The (001) facet of BaCo2Ge2 (I4/mmm, #139) (spin-unpolarized) was studied in PBEsol, where its surface energy equals 0.9 J/m2. BaLa2Fe2O7 (I4/mmm) was studied in r2SCAN, where its bulk modulus equals 159 GPa. sulvanite Cu3VS4 (P-43m, #215) was studied in r2SCAN+rVV10, where its formation energy equals -0.7 eV/atom. AlCrSbO6 (P42nm) was studied in HSE06, where its volume equals 10 Å³/atom.